When Mo substituting for W in BaW4O12 (space group Im-3m) (1 in 8) is calculated with optB88-vdW, the density of states within about 0.4 eV of the Fermi level is 0.179 states/eV per atom.